[r2SCAN] TlSbO₄(1 0 0) slab (space group Cmmm, No. 65), film thickness 10.3 Å: γ_surf = 1.89 J/m^2
[r²SCAN+D3(BJ)] MgV₂Cl₆ (space group C2/m, No. 12), Va_V×, 27-atom simulation cell (remark: not the ground state): mean outward displacement of first-shell atoms from the defect site = 0.121 Å, maximum host-atom displacement = 0.186 Å
[HSE06] Ag₂Cr₂SiS₆(0 1 0) slab (space group C2/m, No. 12), film thickness 5.1 Å (remark: not the ground state): theoretical band-gap energy = 0.42 eV
[rSCAN] PbSn₂Te₃ (space group Immm, No. 71), Va_Pb×, 30-atom supercell, referenced to the pure elements (remark: doubtful: it includes the strain energy of another functional's geometry): formation energy = 0.78 eV
[rMS-RPBEl] ZrNbW₂N₄ (space group P6̄m2, No. 187): density of states within about 0.2 eV of the Fermi energy = 0.208 states/eV per atom
[HSE06] Ga₂Te₅ (space group I4/m, No. 87), Sc_Te (3-fold site), site fraction 1/20: lattice parameter a = 8.012 Å, c-axis length = 6.913 Å, average of the 2 shortest interatomic distances from the doping site = 2.867 Å, relative change in volume per atom = -2.836 %
[optB88-vdW] Pt₂AgGa₂(1 0 0) slab (space group P4/mbm, No. 127), film thickness 7.4 Å: density of states within about 0.2 eV of the Fermi energy = 0.322 states/eV per atom
[r2SCAN] Ir₃Co₄Pt(1 1 0) slab (space group P4mm, No. 99), film thickness 9.3 Å: magnetization M = 1.34 μB/atom
[MACE-MPA-0 (machine-learned potential)] Sc₂Cu₃Ga (space group R3̄m, No. 166), Si_Ga, site fraction 1/4: energy of substitution = -0.39 eV
[r2SCAN] Mg3CdSc6Ag2 (space group I4mm): theoretical band-gap energy = 0.00 eV
[LDA] H4CdCN2OCl2 (space group P-1), Se substituting for O, 1 in 4: theoretical widest DOS gap near the Fermi level EF = 2.401 eV, theoretical highest occupied to lowest unoccupied eigenvalue gap = 2.401 eV
[PET-OMat-S (machine-learned potential)] Zr5GeSb3 (space group P63/mcm), Al substituting for Ge, 1 in 4: energy of substitution = 0.69 eV
[r2SCAN] MnFe4Co (space group P3m1), neutral Mn-on-Fe antisite (next to 3 Co, 6 Fe and 3 Mn), 54-atom cell: mean outward displacement of first-shell atoms from the defect site = 0.002 Å, maximum host-atom displacement = 0.007 Å
[HISS] Cd4HgS3Te2 (space group Cm), (010) surface, 4.3 Å film: CBM depth below vacuum = 3.33 eV
[MACE-MPA-0 (machine-learned potential)] AuAg4In7 (space group Amm2), neutral Au interstitial, 24-atom cell, from the pure elements: formation energy = -0.29 eV
[MS-PBEl] Pd₇BiTe₂ (space group I4/mmm, No. 139): density of states within about 0.2 eV of the Fermi energy = 0.485 states/eV per atom
[r2SCAN] S (space group P3₂21, No. 154), Ag_S, site fraction 1/54: total spin moment ms of the cell = 1 μ_B, maximum spin magnetic moment on a single atom = 0.154 μ_B
[optB88-vdW] MgPt₂In (space group P4/mmm, No. 123): density of states within about 0.4 eV of the Fermi energy = 0.309 states/eV per atom
[HSE06] GaBN₂(112̄0) slab (space group P3m1, No. 156), film thickness 7.2 Å: CBM depth below vacuum = 2.55 eV
[r²SCAN-L] KBaMo₆Te₆ (space group P6̄, No. 174): E_f = -0.64 eV per atom
[r²SCAN+rVV10] CsMnTe₂ (space group P1̄, No. 2): maximum spin magnetic moment on a single atom = 4.051 μ_B
[PBEsol+DMFT] RbCrSe2 (space group R-3m), (11-20) surface, 5.7 Å film: largest long-lived d-shell local moment in the paramagnetic state = 3.379 μ_B, max. d-shell μ_inst = 3.603 μ_B
[PET-OMAD-S (machine-learned potential)] Al₆PAs₅ (space group Cm, No. 8): E_f = -0.45 eV per atom
[PBEsol+DMFT] Co2FeAl (space group Fm-3m), Cu substituting for Fe, 12.5% Cu: largest long-lived d-shell local moment in the paramagnetic state = 2.547 μ_B, max. d-shell μ_inst = 2.765 μ_B